{"compound": "Cs3YBi2S6", "space_group": "C2/m", "method": "r²SCAN+rVV10", "formation energy from the elements [eV per atom]": -1.35}
{"compound": "HfZr₃Ni₂", "space_group": "Fmm2", "method": "r²SCAN", "σ_abs/V for a small spherical nanoparticle in water at λ = 400–700 nm [μm²/μm³]": 16, "σ_abs/V for a small spherical nanoparticle in water at λ = 700–1350 nm [μm²/μm³]": 3.7}
{"compound": "CuCrTiS₄", "space_group": "Pnma", "method": "r²SCAN shifted to the HSE06 gap", "static index of refraction (electronic only)": 3.77, "electronic part of the relative permittivity (εel)": 14.2, "refractive index at 589 nm": 3.59, "birefringence Δn at long wavelengths": 0.253, "Δn at 589 nm": 0.234, "direct optical absorption onset E_onset at 1 μm⁻¹ [eV]": 1.17}
{"compound": "La₂Th", "space_group": "I4/mmm", "method": "r²SCAN", "La 5d orbital occupancy per atom": 2.3, "centroid of the occupied La 5d PDOS (EF = 0) [eV]": -1.09, "La 4f orbital occupancy per atom": 0.1, "centroid of the occupied La 4f PDOS (EF = 0) [eV]": -0.78, "Th 6d orbital occupancy per atom": 2.9, "centroid of the occupied Th 6d PDOS (EF = 0) [eV]": -1.29}